rev-vdW-DF2 predicts that a neutral Zr-on-Pt antisite (next to 3 Se and 3 Te) in ZrPtSe2Te2 (P3m1) (36-atom cell, from the pure elements) (remark: doubtful: it includes the strain energy of another functional's geometry) has a defect formation energy of -1.5 eV.
r2SCAN+SOC gives a neutral Rh-on-Y antisite (next to 3 Mg, 12 Rh and 1 Y) in monoclinic MgY3Rh8 (Cm, monoclinic) (36-atom supercell, referenced to the pure elements) (remark: doubtful: it includes the strain energy of another functional's geometry) a defect formation energy of 3.1 eV.
MS1 gives a neutral Pd vacancy in orthorhombic Rb2PdF3Br (Amm2, orthorhombic) (28-atom supercell, referenced to the pure elements) (remark: doubtful: it includes the strain energy of another functional's geometry) a defect formation energy of 3.0 eV.
r2SCAN gives a neutral Sc vacancy in ScNb2B6 (P-31m) (54-atom cell, from the pure elements) a defect formation energy of 3.6 eV.
LDA gives a neutral Sn vacancy (next to 6 Cu and 2 Ni) in rhombohedral AgCuNiSn (R-3m, rhombohedral) (32-atom supercell, referenced to the pure elements) (remark: doubtful: it includes the strain energy of another functional's geometry) a defect formation energy of 1.1 eV.
PBEsol gives a neutral Mg-on-Zn antisite in tetragonal MgLa4Zn (P4/mmm, tetragonal) (24-atom supercell, referenced to the pure elements) a defect formation energy of 0.5 eV.
r2SCAN predicts that a neutral Sb vacancy (next to 4 Sc, 4 Y and 1 Zr) in tetragonal YSc2ZrSb2 (I4mm, tetragonal) (30-atom supercell, referenced to the pure elements) has a defect formation energy of 4.4 eV.
r2SCAN+D3(BJ) predicts that a neutral Sc vacancy (site 2 of 2) in Sc2ZnVO6 (P1) (30-atom cell, from the pure elements) (remark: doubtful: it includes the strain energy of another functional's geometry) has a defect formation energy of 7.8 eV.
PBEsol predicts that a neutral O vacancy in cubic Sr2MoAlO6 (Fm-3m, cubic) (40-atom supercell, referenced to the pure elements) has a defect formation energy of 5.7 eV.
r2SCAN gives a neutral Y vacancy in rhombohedral NaYTl2Cl6 (R-3, rhombohedral) (40-atom supercell, referenced to the pure elements) a defect formation energy of 10.9 eV.
HSE06 predicts that a neutral Bi vacancy in BaCuBi (P-6m2) (24-atom cell, from the pure elements) (remark: doubtful: it includes the strain energy of another functional's geometry) has a defect formation energy of 3.4 eV.
r2SCAN gives a neutral vanadium-on-Pt antisite (site 3 of 4) in monoclinic VMoPt4Si6 (Pm, monoclinic) (24-atom supercell, referenced to the pure elements) a defect formation energy of 2.0 eV.
r2SCAN+rVV10 gives a neutral O vacancy (site 4 of 4) in orthorhombic CaMg2Ti2O7 (Imm2, orthorhombic) (24-atom supercell, referenced to the pure elements) a defect formation energy of 6.0 eV.
MACE-MPA-0+D3(BJ) (machine-learned potential) gives neutral interstitial H in trigonal Ca2PbI6 (P-31m, trigonal) (27-atom supercell, referenced to the pure elements) a defect formation energy of 1.5 eV.
LDA predicts that a neutral As vacancy (site 5 of 5) in monoclinic In4GaAs5 (Cm, monoclinic) (30-atom supercell, referenced to the pure elements) (remark: doubtful: it includes the strain energy of another functional's geometry) has a defect formation energy of 2.6 eV.
optB88-vdW predicts that a neutral Tl-on-Sc antisite in cubic Sc3TlB (Pm-3m, cubic) (35-atom supercell, referenced to the pure elements) (remark: doubtful: it includes the strain energy of another functional's geometry) has a defect formation energy of 1.2 eV.